DFT-HSE06 predicts that C₁₀H₁₀Br₄I₂N₂O₂U (space group P1̄, no. 2) has a calculated direct band gap of 3.52 eV, a calculated band gap with SOC of 3.06 eV and a calculated direct gap Eg,dir with spin-orbit coupling included of 3.06 eV.

DFT-HSE06 predicts that CoFe(PO4)2 (space group P21/m) has a calculated direct band gap of 2.83 eV.

r²SCAN+rVV10 gives SrSn₄Se₆ (space group P1, no. 1) a calculated direct band gap of 1.33 eV and a calculated band gap with SOC of 1.04 eV.

DFT-HSE06 predicts that Rb₂ZnSi₂O₆ (space group C222₁, no. 20) has a calculated direct band gap of 5.93 eV and a calculated band gap with SOC of 5.89 eV.

DFT-HSE06 gives Ba3WN4 (space group Pnma) a calculated direct band gap of 3.14 eV, a calculated band gap with SOC of 3.11 eV and a calculated direct gap Eg,dir with spin-orbit coupling included of 3.14 eV.

DFT-HSE06 gives Rb₃ScTa₂O₈ (space group P3̄m1, no. 164) a calculated direct band gap of 6.02 eV, a calculated band gap with SOC of 5.85 eV and a calculated direct gap Eg,dir with spin-orbit coupling included of 5.95 eV.

DFT-HSE06 gives Li₂TlInCl₆ (space group R3̄, no. 148) a calculated direct band gap of 4.59 eV, a calculated band gap with SOC of 4.44 eV and a calculated direct gap Eg,dir with spin-orbit coupling included of 4.51 eV.

DFT-HSE06 gives TlGdSe₂ (space group R3̄m, no. 166) a calculated direct band gap of 1.77 eV and a calculated band gap with SOC of 1.70 eV.

DFT-r2SCAN predicts that Ge7Si9 (space group P1) has a calculated direct band gap of 0.78 eV.

DFT-HSE06 gives Ba3UZrS6 (space group R-3c) a calculated direct band gap of 0.80 eV.

DFT-HSE06 gives Ca₃Ta₂O₈ (space group I4₁/a, no. 88) a calculated direct band gap of 5.87 eV, a calculated band gap with SOC of 5.83 eV and a calculated direct gap Eg,dir with spin-orbit coupling included of 5.86 eV.

DFT-HSE06 gives Ce₂ThO₆ (space group Immm, no. 71) a calculated direct band gap of 3.56 eV, a calculated band gap with SOC of 3.33 eV and a calculated direct gap Eg,dir with spin-orbit coupling included of 3.41 eV.

DFT-HSE06 gives Fr₂PdAs₂ (space group Cmcm, no. 63) a calculated direct band gap of 1.81 eV, a calculated band gap with SOC of 1.34 eV and a calculated direct gap Eg,dir with spin-orbit coupling included of 1.80 eV.

DFT-HSE06 gives KLa(SO4)2·H2O (space group P3221) a calculated direct band gap of 7.66 eV and a calculated band gap with SOC of 7.58 eV.

DFT-HSE06 gives GaSnMoO₆ (space group P4₂nm, no. 102) a calculated direct band gap of 2.36 eV.

DFT-HSE06 predicts that BaMgNiF₆ (space group P3̄1c, no. 163) has a calculated direct band gap of 6.57 eV.

DFT-r2SCAN gives Ce2OS2 (space group Pnma) a calculated direct band gap of 0.34 eV.

GW (G₀W₀@r²SCAN) predicts that AgAlTeS (space group Cc, no. 9) has a calculated direct band gap of 2.70 eV, a spectral weight of the quasiparticle peak at the VBM of 0.78, a CBM quasiparticle weight Z of 0.80, a calculated band gap with SOC of 2.66 eV and a calculated direct gap Eg,dir with spin-orbit coupling included of 2.66 eV.

DFT-HSE06 gives Rb2Sc2HfS6 (space group C2/m) a calculated direct band gap of 3.23 eV, a calculated band gap with SOC of 2.55 eV and a calculated direct gap Eg,dir with spin-orbit coupling included of 3.23 eV.

DFT-HSE06 gives C₆H₁₁N₉O₁₀ (space group P2₁, no. 4) a calculated direct band gap of 3.60 eV and a calculated band gap with SOC of 3.54 eV.

DFT-HSE06 predicts that Li₃Pm₂DySe₆ (space group C2/m, no. 12) (remark: 4f levels left out) has a calculated direct band gap of 2.77 eV.

DFT-HSE06 gives C₆H₁₀N₈O₁₂Sr (space group C2/c, no. 15) a calculated direct band gap of 3.02 eV and a calculated band gap with SOC of 2.98 eV.

DFT-HSE06 gives Ag3HgBr2F6 (space group C2/m) a calculated direct band gap of 1.48 eV and a calculated band gap with SOC of 1.42 eV.

DFT-HSE06 predicts that BaSrCdSb₂ (space group Cmc2₁, no. 36) has a calculated direct band gap of 1.13 eV, a calculated band gap with SOC of 0.74 eV and a calculated direct gap Eg,dir with spin-orbit coupling included of 0.95 eV.

DFT-HSE06 predicts that Sr(OH)Cl (space group P6₃mc, no. 186) has a calculated direct band gap of 6.59 eV and a calculated band gap with SOC of 6.57 eV.

DFT-HSE06 gives C₈H₁₆N₄O₅ (space group P2₁, no. 4) a calculated direct band gap of 5.68 eV and a calculated band gap with SOC of 5.68 eV.

DFT-HSE06 gives YbAl₃AmO₇ (space group Cmm2, no. 35) a calculated direct band gap of 0.15 eV.

DFT-HSE06 predicts that K₄Br₂ClF (space group Imma, no. 74) has a calculated direct band gap of 5.45 eV and a calculated band gap with SOC of 5.37 eV.

DFT-HSE06 gives AgBiGe2Se6 (space group C2/c) a calculated direct band gap of 1.49 eV, a calculated band gap with SOC of 0.94 eV and a calculated direct gap Eg,dir with spin-orbit coupling included of 1.26 eV.

DFT-HSE06 gives C8H14O12Zn (space group P-1) a calculated direct band gap of 4.52 eV and a calculated band gap with SOC of 4.38 eV.

DFT-HSE06 gives K3CeSb2Te6 (space group C2/m) a calculated direct band gap of 2.15 eV.

DFT-HSE06 gives C₁₆H₁₂N₂O₄PbS (space group P1̄, no. 2) a calculated direct band gap of 3.11 eV, a calculated band gap with SOC of 3.08 eV and a calculated direct gap Eg,dir with spin-orbit coupling included of 3.11 eV.